Calculated properties

monoclinic HfO2 (P21/c), Pd on Hf's site, net spin 1 μB at charge -3 and 0 μB at charge -4
functional: HSE
remark: it has rearranged away from the named sites; a lower electronic state was found; one vibration describes it poorly; the host also self-traps holes; such values missed their lab check
emission width at 0 K (hole capture at charge -4): 0.40 eV